Relaxed structures from a DFT study of W substituting for Si at the coincidence interface of Si-terminated CoSi2(111) with Ru(0001)

They can include metastable forms and reference structures, such as a clean host or a free molecule. Learned potentials proposed many of the starting structures, and made any amorphous part.

A periodic cell (Co35Ru52Si69W), relaxed in r2SCAN with the first 34 atoms held:
157
Lattice="9.3964 3.255 0 -7.5171 6.51 0 5.6379 -1.085 23.7908" pbc="T T T"
Ru 3.912 2.855 18.976
Ru 2.38 4.944 18.976
Ru 4.955 5.226 18.976
Ru 8.289 0.727 19.127
Ru 1.214 2.445 19.085
Ru 6.659 3.095 19.085
Ru 12.126 3.571 19.127
Ru 7.745 5.472 19.127
Ru 3.374 7.486 19.085
Ru 5.478 0.576 19.239
Ru -0.377 4.727 19.239
Ru 6.146 7.722 19.239
Ru 9.387 3.257 19.702
Si 7.393 1.989 21.032
Si 11.482 2.164 21.032
Si -1.889 5.427 21.043
Si 9.285 5.617 21.032
Si 3.792 1.95 21.06
Si 1.656 5.5 21.06
Si 5.798 5.575 21.06
Co 3.749 4.342 21.362
Co 9.461 1.158 21.522
Co 7.531 4.242 21.522
Co 11.167 4.371 21.522
Co 5.596 1.034 21.928
Co -0.04 4.396 21.928
Co 5.69 7.596 21.928
Si 1.897 3.27 22.482
Si 5.603 3.274 22.482
Si 9.387 3.257 22.494
Si 3.747 6.482 22.482
Si 7.528 0.05 22.628
Si 13.093 3.25 22.628
Si 7.539 6.47 22.628
Si -1.886 5.433 0.126
Si 3.773 2.191 0.173
Si 1.872 5.409 0.173
Si 5.61 5.445 0.172
Si -0.008 2.18 0.364
Si -5.642 5.437 0.365
Si -0.003 8.688 0.365
Co -3.72 4.337 0.975
Co 3.751 4.349 0.962
Co -0.02 4.394 0.975
Co -1.917 7.57 0.974
Co 1.915 1.12 1.079
Co 7.468 4.371 1.076
Co 1.876 7.556 1.077
Si 5.599 3.241 1.782
Si -1.87 3.289 1.815
Si 1.868 3.303 1.785
Si 9.391 3.264 1.814
Si -3.75 6.493 1.814
Si -0.034 6.519 1.813
Si 3.789 6.503 1.784
Si -3.756 4.358 3.309
Si 0.002 4.362 3.308
Si 3.757 4.356 3.288
Si -1.883 7.613 3.308
Si 1.89 1.104 3.365
Si 7.515 4.367 3.36
Si 1.875 7.606 3.36
Co -1.881 3.288 4.107
Co 1.891 3.28 4.08
Co 5.625 3.28 4.073
Co 9.4 3.274 4.094
Co -3.744 6.529 4.112
Co -0.012 6.521 4.107
Co 3.761 6.511 4.075
Si 0.001 2.196 4.831
Si 7.509 2.189 4.824
Si 3.764 8.687 4.83
Si 3.765 2.194 4.896
Si -1.877 5.441 4.899
Si 1.878 5.44 4.877
Si 5.638 5.448 4.878
Si -1.903 3.298 6.401
Si 1.913 3.28 6.368
Si 5.632 3.305 6.364
Si 9.409 3.282 6.373
Si 0.008 6.498 6.396
Si 3.747 6.518 6.367
Si -3.72 6.567 6.397
Co 0.009 2.24 7.116
Co 7.488 2.171 7.104
Co 3.819 8.692 7.116
Co 1.89 5.408 7.212
Co -1.876 5.457 7.23
Co 5.601 5.47 7.211
Co 3.8 2.239 7.272
Si 7.516 4.359 7.82
Si 1.892 7.623 7.816
Si 1.883 1.118 7.855
Si 5.643 1.093 8.022
Si 0.004 4.385 8.018
Si 5.667 7.607 8.021
Si 3.762 4.401 8.058
Si 7.524 2.138 9.34
Si -0.044 2.227 9.348
Si 3.81 8.694 9.35
Si -1.882 5.426 9.489
Si 1.888 5.437 9.503
Si 5.621 5.427 9.5
W 3.75 2.231 9.639
Co 7.561 4.3 10.045
Co 1.92 7.674 10.045
Co 1.789 1.087 10.11
Co 5.596 1.001 10.475
Co -0.049 4.469 10.469
Co 5.736 7.56 10.467
Co 3.751 4.372 10.62
Si 3.546 -0.042 10.994
Si 1.612 3.132 10.994
Si 5.937 3.189 10.986
Si 9.36 3.243 10.982
Si 7.613 6.32 10.967
Si 0.164 6.717 10.984
Si 3.7 6.785 10.968
Ru -1.882 5.425 12.31
Ru 2.011 8.088 12.748
Ru 1.331 0.948 12.769
Ru 7.856 3.959 12.753
Ru 4.121 1.202 12.898
Ru 6.734 1.429 12.877
Ru -0.262 3.207 12.875
Ru 0.833 5.574 12.925
Ru 6.283 6.238 12.916
Ru 4.766 8.361 12.878
Ru 2.551 3.456 13.025
Ru 5.102 3.743 13.023
Ru 3.58 5.832 13.03
Ru 2.741 0.242 14.915
Ru 1.119 2.444 14.945
Ru 6.699 3.005 14.945
Ru 9.38 3.251 14.874
Ru 7.799 5.513 14.923
Ru 0.702 7.259 14.924
Ru 3.419 7.563 14.945
Ru 5.506 0.449 14.957
Ru 3.921 2.689 15.034
Ru -0.503 4.757 14.966
Ru 2.242 5.006 15.034
Ru 5.082 5.307 15.032
Ru 6.237 7.807 14.959
Ru 9.505 1.719 17.044
Ru 2.414 3.37 16.97
Ru 5.252 3.669 16.968
Ru 7.991 3.919 17.042
Ru 10.655 4.127 17.044
Ru 3.576 5.983 16.97
Ru 4.072 1.113 17.059
Ru 6.791 1.421 17.082
Ru -0.305 3.163 17.082
Ru -1.892 5.427 17.128
Ru 0.793 5.672 17.057
Ru 6.376 6.234 17.056
Ru 4.752 8.439 17.08

A periodic cell (Co35Ru52Si69W), relaxed in r2SCAN with the first 34 atoms held:
157
Lattice="9.3964 3.255 0 -7.5171 6.51 0 5.6379 -1.085 23.7908" pbc="T T T"
Ru 3.912 2.855 18.976
Ru 2.38 4.944 18.976
Ru 4.955 5.226 18.976
Ru 8.289 0.727 19.127
Ru 1.214 2.445 19.085
Ru 6.659 3.095 19.085
Ru 12.126 3.571 19.127
Ru 7.745 5.472 19.127
Ru 3.374 7.486 19.085
Ru 5.478 0.576 19.239
Ru -0.377 4.727 19.239
Ru 6.146 7.722 19.239
Ru 9.387 3.257 19.702
Si 7.393 1.989 21.032
Si 11.482 2.164 21.032
Si -1.889 5.427 21.043
Si 9.285 5.617 21.032
Si 3.792 1.95 21.06
Si 1.656 5.5 21.06
Si 5.798 5.575 21.06
Co 3.749 4.342 21.362
Co 9.461 1.158 21.522
Co 7.531 4.242 21.522
Co 11.167 4.371 21.522
Co 5.596 1.034 21.928
Co -0.04 4.396 21.928
Co 5.69 7.596 21.928
Si 1.897 3.27 22.482
Si 5.603 3.274 22.482
Si 9.387 3.257 22.494
Si 3.747 6.482 22.482
Si 7.528 0.05 22.628
Si 13.093 3.25 22.628
Si 7.539 6.47 22.628
Si -1.886 5.433 0.125
Si 3.774 2.19 0.171
Si 1.874 5.409 0.172
Si 5.611 5.446 0.172
Si -0.008 2.18 0.365
Si -5.643 5.438 0.365
Si -0.003 8.687 0.364
Co -3.719 4.338 0.973
Co 3.753 4.347 0.961
Co -0.019 4.394 0.975
Co -1.917 7.569 0.975
Co 1.914 1.12 1.079
Co 7.469 4.371 1.078
Co 1.876 7.556 1.076
Si 5.601 3.239 1.78
Si -1.869 3.289 1.812
Si 1.868 3.303 1.783
Si 9.39 3.264 1.814
Si -3.749 6.493 1.813
Si -0.034 6.519 1.815
Si 3.79 6.503 1.782
Si -3.756 4.359 3.307
Si 0.001 4.357 3.311
Si 3.763 4.358 3.288
Si -1.88 7.611 3.309
Si 1.888 1.106 3.365
Si 7.52 4.367 3.364
Si 1.876 7.606 3.36
Co -1.886 3.287 4.107
Co 1.894 3.284 4.075
Co 5.634 3.279 4.069
Co 9.401 3.273 4.096
Co -3.748 6.529 4.109
Co -0.007 6.513 4.108
Co 3.762 6.516 4.069
Si 0.007 2.201 4.833
Si 7.509 2.183 4.829
Si 3.768 8.686 4.834
Si 3.77 2.194 4.88
Si -1.879 5.444 4.894
Si 1.885 5.443 4.877
Si 5.631 5.443 4.876
Si -1.907 3.29 6.397
Si 1.92 3.282 6.369
Si 5.636 3.299 6.361
Si 9.411 3.286 6.375
Si 0.007 6.504 6.398
Si 3.759 6.525 6.367
Si -3.715 6.565 6.397
Co 0.01 2.245 7.144
Co 7.492 2.175 7.115
Co 3.818 8.699 7.125
Co 3.808 2.231 7.217
Co -1.884 5.45 7.22
Co 1.906 5.423 7.206
Co 5.596 5.448 7.208
Si 7.508 4.357 7.843
Si 1.896 7.638 7.823
Si 1.913 1.116 7.859
Si 5.637 1.091 8.01
Si 0.009 4.431 8.002
Si 5.665 7.589 8.02
Si 3.756 4.362 8.06
Si 7.502 2.134 9.363
Si 3.84 8.714 9.376
W 0.001 2.222 9.457
Si 3.823 2.212 9.507
Si -1.89 5.437 9.485
Si 5.604 5.408 9.498
Si 1.925 5.456 9.499
Co 1.931 7.675 10.038
Co 1.907 1.111 10.124
Co 7.527 4.284 10.091
Co -0.023 4.475 10.448
Co 5.607 1.002 10.467
Co 5.713 7.558 10.456
Co 3.784 4.366 10.637
Si 1.804 3.216 10.936
Si 9.41 3.237 10.946
Si 3.698 6.747 10.945
Si 3.618 -0.029 10.961
Si 5.839 3.166 10.951
Si 7.554 6.372 10.985
Si 0.171 6.733 10.989
Ru -1.887 5.432 12.294
Ru 2.012 8.092 12.744
Ru 1.348 0.955 12.779
Ru -0.244 3.198 12.845
Ru 7.857 3.943 12.761
Ru 4.108 1.192 12.908
Ru 6.719 1.442 12.871
Ru 0.84 5.567 12.919
Ru 6.272 6.231 12.929
Ru 4.765 8.364 12.871
Ru 2.542 3.451 13.049
Ru 5.114 3.736 13.031
Ru 3.584 5.823 13.025
Ru 2.734 0.24 14.912
Ru 1.109 2.445 14.947
Ru 6.704 3.005 14.94
Ru 9.38 3.25 14.87
Ru 7.802 5.516 14.913
Ru 0.699 7.25 14.918
Ru 3.42 7.563 14.941
Ru 5.503 0.449 14.953
Ru 3.928 2.692 15.043
Ru -0.503 4.751 14.954
Ru 2.243 5.014 15.039
Ru 5.075 5.304 15.039
Ru 6.231 7.81 14.958
Ru 9.505 1.715 17.038
Ru 2.413 3.37 16.969
Ru 5.257 3.668 16.971
Ru 7.991 3.919 17.041
Ru 10.652 4.126 17.046
Ru 3.575 5.986 16.972
Ru 4.072 1.11 17.06
Ru 6.791 1.421 17.079
Ru -0.307 3.164 17.081
Ru -1.889 5.425 17.128
Ru 0.788 5.67 17.058
Ru 6.377 6.234 17.055
Ru 4.751 8.439 17.08

A periodic cell (Co35Ru52Si69W), relaxed in r2SCAN with the first 34 atoms held:
157
Lattice="9.3964 3.255 0 -7.5171 6.51 0 5.6379 -1.085 23.7908" pbc="T T T"
Ru 3.912 2.855 18.976
Ru 2.38 4.944 18.976
Ru 4.955 5.226 18.976
Ru 8.289 0.727 19.127
Ru 1.214 2.445 19.085
Ru 6.659 3.095 19.085
Ru 12.126 3.571 19.127
Ru 7.745 5.472 19.127
Ru 3.374 7.486 19.085
Ru 5.478 0.576 19.239
Ru -0.377 4.727 19.239
Ru 6.146 7.722 19.239
Ru 9.387 3.257 19.702
Si 7.393 1.989 21.032
Si 11.482 2.164 21.032
Si -1.889 5.427 21.043
Si 9.285 5.617 21.032
Si 3.792 1.95 21.06
Si 1.656 5.5 21.06
Si 5.798 5.575 21.06
Co 3.749 4.342 21.362
Co 9.461 1.158 21.522
Co 7.531 4.242 21.522
Co 11.167 4.371 21.522
Co 5.596 1.034 21.928
Co -0.04 4.396 21.928
Co 5.69 7.596 21.928
Si 1.897 3.27 22.482
Si 5.603 3.274 22.482
Si 9.387 3.257 22.494
Si 3.747 6.482 22.482
Si 7.528 0.05 22.628
Si 13.093 3.25 22.628
Si 7.539 6.47 22.628
Si -1.889 5.428 0.125
Si 3.769 2.185 0.169
Si 1.871 5.404 0.17
Si 5.607 5.439 0.17
Si -0.013 2.173 0.363
Si -5.646 5.431 0.363
Si -0.007 8.68 0.363
Co -3.724 4.33 0.97
Co 3.749 4.341 0.96
Co -0.023 4.388 0.971
Co -1.922 7.565 0.971
Co 1.91 1.114 1.073
Co 7.464 4.364 1.074
Co 1.873 7.548 1.073
Si 5.596 3.232 1.779
Si -1.875 3.281 1.806
Si 1.864 3.296 1.778
Si 9.386 3.256 1.809
Si -3.755 6.486 1.805
Si -0.039 6.513 1.806
Si 3.785 6.494 1.778
Si -3.762 4.343 3.303
Si -0.011 4.349 3.303
Si 3.75 4.343 3.285
Si -1.892 7.594 3.302
Si 1.879 1.091 3.354
Si 7.503 4.35 3.354
Si 1.868 7.59 3.353
Co -1.89 3.269 4.1
Co 1.875 3.271 4.068
Co 5.615 3.256 4.069
Co 9.387 3.257 4.086
Co -3.757 6.509 4.099
Co -0.018 6.505 4.099
Co 3.758 6.501 4.067
Si -0.003 2.177 4.82
Si 7.5 2.174 4.819
Si 3.75 8.673 4.819
Si 3.748 2.176 4.869
Si -1.889 5.427 4.889
Si 1.874 5.426 4.869
Si 5.625 5.424 4.869
Si -1.919 3.269 6.383
Si 1.898 3.263 6.359
Si 5.611 3.283 6.361
Si 9.388 3.259 6.367
Si -3.743 6.537 6.383
Si -0.001 6.482 6.382
Si 3.739 6.487 6.359
Co -0.004 2.221 7.103
Co 7.463 2.154 7.101
Co 3.79 8.655 7.101
Co 3.77 2.209 7.204
Co -1.888 5.429 7.244
Co 1.89 5.392 7.203
Co 5.588 5.429 7.204
Si 1.87 1.078 7.823
Si 7.515 4.347 7.823
Si 1.862 7.602 7.822
Si 5.601 1.111 7.996
Si 3.749 4.343 8.047
Si 0.024 4.354 7.996
Si 5.621 7.564 7.996
Si 7.48 2.148 9.348
Si -0.02 2.21 9.348
Si 3.785 8.674 9.347
Si 3.733 2.222 9.496
Si 1.919 5.419 9.494
Si 5.593 5.392 9.496
W -1.889 5.428 9.569
Co 1.808 1.061 10.05
Co 1.876 7.666 10.048
Co 7.56 4.305 10.05
Co 5.539 1.078 10.456
Co 0.027 4.425 10.455
Co 5.679 7.526 10.455
Co 3.748 4.345 10.627
Si 1.731 3.057 10.947
Si 5.868 3.239 10.946
Si 3.641 6.734 10.947
Si 3.518 0.004 10.979
Si 9.385 3.258 10.959
Si 7.62 6.315 10.98
Si 0.108 6.712 10.98
Ru -1.89 5.431 12.253
Ru 1.361 0.964 12.749
Ru 7.865 3.967 12.747
Ru 2.014 8.097 12.747
Ru 4.127 1.196 12.922
Ru 6.717 1.457 12.877
Ru -0.236 3.216 12.878
Ru 0.833 5.584 12.923
Ru 6.283 6.246 12.925
Ru 4.762 8.354 12.877
Ru 2.538 3.459 13.03
Ru 5.117 3.738 13.03
Ru 3.587 5.83 13.03
Ru 2.741 0.24 14.922
Ru 1.122 2.441 14.947
Ru 6.707 3.015 14.946
Ru 9.386 3.256 14.869
Ru 7.804 5.52 14.923
Ru 0.701 7.264 14.923
Ru 3.416 7.568 14.945
Ru 5.51 0.454 14.975
Ru 3.915 2.702 15.037
Ru -0.497 4.76 14.978
Ru 2.246 5.017 15.037
Ru 5.084 5.305 15.037
Ru 6.234 7.813 14.975
Ru 9.505 1.722 17.045
Ru 2.412 3.375 16.97
Ru 5.255 3.669 16.97
Ru 7.995 3.922 17.043
Ru 10.656 4.128 17.045
Ru 3.577 5.986 16.971
Ru 4.071 1.117 17.059
Ru 6.794 1.425 17.081
Ru -0.303 3.163 17.082
Ru -1.889 5.428 17.131
Ru 0.794 5.676 17.058
Ru 6.378 6.236 17.058
Ru 4.751 8.441 17.082

A periodic cell (Co35Ru52Si69W), relaxed in r2SCAN with the first 34 atoms held:
157
Lattice="9.3964 3.255 0 -7.5171 6.51 0 5.6379 -1.085 23.7908" pbc="T T T"
Ru 3.912 2.855 18.976
Ru 2.38 4.944 18.976
Ru 4.955 5.226 18.976
Ru 8.289 0.727 19.127
Ru 1.214 2.445 19.085
Ru 6.659 3.095 19.085
Ru 12.126 3.571 19.127
Ru 7.745 5.472 19.127
Ru 3.374 7.486 19.085
Ru 5.478 0.576 19.239
Ru -0.377 4.727 19.239
Ru 6.146 7.722 19.239
Ru 9.387 3.257 19.702
Si 7.393 1.989 21.032
Si 11.482 2.164 21.032
Si -1.889 5.427 21.043
Si 9.285 5.617 21.032
Si 3.792 1.95 21.06
Si 1.656 5.5 21.06
Si 5.798 5.575 21.06
Co 3.749 4.342 21.362
Co 9.461 1.158 21.522
Co 7.531 4.242 21.522
Co 11.167 4.371 21.522
Co 5.596 1.034 21.928
Co -0.04 4.396 21.928
Co 5.69 7.596 21.928
Si 1.897 3.27 22.482
Si 5.603 3.274 22.482
Si 9.387 3.257 22.494
Si 3.747 6.482 22.482
Si 7.528 0.05 22.628
Si 13.093 3.25 22.628
Si 7.539 6.47 22.628
Si -1.889 5.428 0.124
Si 3.77 2.184 0.171
Si 1.869 5.404 0.171
Si 5.607 5.439 0.171
Si -0.012 2.173 0.364
Si -5.648 5.43 0.365
Si -0.009 8.681 0.364
Co -3.724 4.33 0.973
Co 3.748 4.341 0.96
Co -0.023 4.387 0.973
Co -1.922 7.564 0.973
Co 1.91 1.112 1.076
Co 7.464 4.365 1.076
Co 1.869 7.549 1.075
Si 5.595 3.233 1.781
Si -1.875 3.282 1.813
Si 1.863 3.295 1.78
Si 9.385 3.256 1.813
Si -3.755 6.484 1.812
Si -0.041 6.511 1.813
Si 3.782 6.495 1.78
Si -3.767 4.341 3.307
Si -0.01 4.346 3.306
Si 3.749 4.342 3.284
Si -1.892 7.597 3.306
Si 1.878 1.088 3.359
Si 7.503 4.352 3.359
Si 1.865 7.589 3.358
Co -1.893 3.272 4.108
Co 1.88 3.266 4.07
Co 5.614 3.263 4.073
Co 9.386 3.257 4.093
Co -3.756 6.508 4.106
Co -0.021 6.502 4.108
Co 3.75 6.496 4.071
Si -0.005 2.181 4.822
Si 7.495 2.17 4.822
Si 3.753 8.67 4.822
Si 3.753 2.172 4.875
Si -1.891 5.426 4.896
Si 1.866 5.42 4.875
Si 5.623 5.429 4.876
Si -1.927 3.278 6.398
Si 1.9 3.255 6.361
Si 5.613 3.288 6.364
Si 9.386 3.258 6.373
Si -3.735 6.536 6.397
Si -0.007 6.472 6.398
Si 3.731 6.488 6.362
Co 7.462 2.148 7.105
Co -0.011 2.224 7.105
Co 3.79 8.657 7.105
Co 3.783 2.208 7.213
Co -1.891 5.429 7.225
Co 1.882 5.378 7.212
Co 5.579 5.441 7.214
Si 1.866 1.086 7.806
Si 7.507 4.341 7.805
Si 1.868 7.597 7.807
Si 5.604 1.07 8.013
Si -0.016 4.37 8.012
Si 5.652 7.587 8.012
Si 3.748 4.342 8.058
Si 7.479 2.116 9.348
Si -0.048 2.225 9.347
Si 3.81 8.689 9.347
Si 3.782 2.219 9.502
Si -1.891 5.429 9.485
Si 1.89 5.377 9.5
Si 5.57 5.437 9.503
Co 1.834 1.114 10.036
Co 7.5 4.301 10.035
Co 1.906 7.616 10.038
Co 5.572 1.015 10.457
Co -0.048 4.426 10.457
Co 5.716 7.588 10.458
Co 3.746 4.345 10.637
Si 1.713 3.131 10.915
Si 5.811 3.189 10.913
W 9.384 3.26 10.948
Si 3.713 6.711 10.914
Si 3.543 0.025 10.952
Si 7.587 6.326 10.953
Si 0.109 6.676 10.953
Ru -1.891 5.431 12.281
Ru 1.421 1 12.771
Ru 7.801 4.002 12.768
Ru 2.02 8.027 12.769
Ru 4.126 1.192 12.917
Ru 6.73 1.447 12.855
Ru -0.25 3.209 12.855
Ru 0.831 5.589 12.918
Ru 6.287 6.247 12.919
Ru 4.764 8.372 12.856
Ru 2.535 3.458 13.015
Ru 5.121 3.736 13.015
Ru 3.587 5.835 13.016
Ru 2.748 0.237 14.927
Ru 1.109 2.454 14.949
Ru 6.704 2.999 14.947
Ru 9.386 3.256 14.903
Ru 7.804 5.526 14.926
Ru 0.696 7.261 14.926
Ru 3.436 7.573 14.948
Ru 5.516 0.456 14.96
Ru 3.918 2.703 15.028
Ru -0.498 4.754 14.962
Ru 2.247 5.013 15.029
Ru 5.082 5.307 15.03
Ru 6.231 7.817 14.961
Ru 9.508 1.715 17.046
Ru 2.414 3.376 16.967
Ru 5.253 3.67 16.967
Ru 7.987 3.923 17.044
Ru 10.661 4.134 17.045
Ru 3.578 5.983 16.968
Ru 4.075 1.119 17.057
Ru 6.794 1.423 17.087
Ru -0.305 3.165 17.088
Ru -1.889 5.428 17.129
Ru 0.794 5.672 17.056
Ru 6.376 6.237 17.055
Ru 4.754 8.442 17.088

A periodic cell (Co35Ru52Si69W), relaxed in r2SCAN with the first 34 atoms held:
157
Lattice="9.3964 3.255 0 -7.5171 6.51 0 5.6379 -1.085 23.7908" pbc="T T T"
Ru 3.912 2.855 18.976
Ru 2.38 4.944 18.976
Ru 4.955 5.226 18.976
Ru 8.289 0.727 19.127
Ru 1.214 2.445 19.085
Ru 6.659 3.095 19.085
Ru 12.126 3.571 19.127
Ru 7.745 5.472 19.127
Ru 3.374 7.486 19.085
Ru 5.478 0.576 19.239
Ru -0.377 4.727 19.239
Ru 6.146 7.722 19.239
Ru 9.387 3.257 19.702
Si 7.393 1.989 21.032
Si 11.482 2.164 21.032
Si -1.889 5.427 21.043
Si 9.285 5.617 21.032
Si 3.792 1.95 21.06
Si 1.656 5.5 21.06
Si 5.798 5.575 21.06
Co 3.749 4.342 21.362
Co 9.461 1.158 21.522
Co 7.531 4.242 21.522
Co 11.167 4.371 21.522
Co 5.596 1.034 21.928
Co -0.04 4.396 21.928
Co 5.69 7.596 21.928
Si 1.897 3.27 22.482
Si 5.603 3.274 22.482
Si 9.387 3.257 22.494
Si 3.747 6.482 22.482
Si 7.528 0.05 22.628
Si 13.093 3.25 22.628
Si 7.539 6.47 22.628
Si -1.875 5.436 0.122
Si 3.782 2.194 0.169
Si 1.886 5.413 0.169
Si 5.62 5.449 0.169
Si 0.005 2.185 0.361
Si -5.629 5.443 0.362
Si 0.011 8.693 0.363
Co -3.706 4.341 0.968
Co -0.003 4.399 0.97
Co 3.764 4.352 0.959
Co -1.904 7.575 0.967
Co 1.927 1.126 1.076
Co 7.483 4.376 1.072
Co 1.891 7.563 1.073
Si 5.615 3.245 1.771
Si -1.851 3.295 1.802
Si 1.885 3.307 1.784
Si 9.406 3.272 1.813
Si -3.735 6.499 1.803
Si -0.019 6.526 1.802
Si 3.805 6.509 1.775
Si -3.724 4.365 3.298
Si 0.034 4.376 3.3
Si 3.786 4.369 3.284
Si -1.855 7.62 3.298
Si 1.92 1.116 3.358
Si 7.549 4.38 3.353
Si 1.908 7.623 3.354
Co -1.842 3.302 4.09
Co 1.92 3.294 4.077
Co 5.659 3.287 4.057
Co 9.428 3.289 4.095
Co -3.715 6.529 4.095
Co 0.023 6.537 4.091
Co 3.793 6.529 4.063
Si 0.039 2.212 4.835
Si 7.539 2.2 4.817
Si 5.674 5.457 4.837
Si 3.795 8.701 4.824
Si 3.798 2.2 4.856
Si -1.841 5.458 4.879
Si 1.913 5.455 4.857
Si -1.833 3.319 6.374
Si 1.963 3.297 6.377
Si 5.678 3.325 6.351
Si 9.454 3.301 6.373
Si 0.047 6.521 6.378
Si 3.798 6.533 6.356
Si -3.678 6.569 6.38
Co 7.529 2.188 7.102
Co 0.06 2.261 7.13
Co 5.68 5.495 7.145
Co 3.86 8.707 7.113
Co 3.849 2.229 7.179
Co 1.934 5.438 7.179
Co -1.827 5.467 7.206
Si 1.941 1.131 7.846
Si 7.569 4.378 7.811
Si 1.934 7.648 7.809
Si 5.682 1.11 7.991
Si 0.053 4.413 8.005
Si 3.835 4.398 7.977
Si 5.716 7.623 7.993
Si 7.543 2.158 9.344
Si 0.033 2.254 9.377
Si 1.958 5.516 9.448
Si 5.737 5.485 9.418
Si 3.888 8.725 9.355
Si 3.867 2.229 9.453
Si -1.846 5.479 9.457
Co 7.62 4.318 10.032
Co 1.977 7.725 10.034
Co 1.898 1.137 10.108
Co 3.888 4.438 10.361
Co 5.802 7.6 10.446
Co 5.645 1.043 10.455
Co -0.005 4.515 10.484
Si 3.639 0.011 10.934
Si 5.908 3.247 10.911
W 1.922 3.297 10.948
Si 3.781 6.759 10.91
Si 9.444 3.301 10.962
Si 7.658 6.339 10.97
Si 0.226 6.777 11.007
Ru -1.889 5.444 12.319
Ru 7.854 3.956 12.731
Ru 2.006 8.087 12.724
Ru 1.32 0.95 12.805
Ru 4.082 1.191 12.908
Ru 6.707 1.456 12.865
Ru -0.279 3.217 12.887
Ru 0.834 5.547 12.923
Ru 6.27 6.226 12.899
Ru 4.764 8.368 12.851
Ru 5.084 3.724 12.99
Ru 3.554 5.797 12.98
Ru 2.453 3.385 13.187
Ru 2.731 0.231 14.921
Ru 5.499 0.436 14.945
Ru 6.682 3.013 14.93
Ru 9.365 3.231 14.88
Ru 7.78 5.503 14.926
Ru 0.69 7.259 14.92
Ru 3.414 7.547 14.916
Ru 6.225 7.802 14.939
Ru 1.062 2.411 15.007
Ru -0.514 4.752 14.977
Ru 5.054 5.294 15.01
Ru 3.953 2.684 15.074
Ru 2.242 5.037 15.063
Ru 9.501 1.701 17.033
Ru 2.411 3.369 16.977
Ru 5.262 3.68 16.976
Ru 7.983 3.907 17.043
Ru 3.584 5.987 16.973
Ru 6.363 6.228 17.048
Ru 4.074 1.099 17.067
Ru 6.785 1.424 17.076
Ru -0.325 3.168 17.094
Ru 10.644 4.101 17.065
Ru -1.899 5.423 17.127
Ru 0.778 5.674 17.063
Ru 4.746 8.431 17.074
